Calculated properties

YPd2Bi (Fm-3m) by r2SCAN meta-GGA => ρ_calc 10.36 g/cm^3, decomposition energy (negative if stable) 107 meV per atom, crystal binding energy relative to isolated atoms 4.41 eV/atom, electronic DOS g(EF) 0.27 per eV per atom